DFT results

* Mg3La3NiPd2 (P-62m): optB88-vdW electronic density of states near the Fermi level (within about 0.2 eV) 0.728 states/eV per atom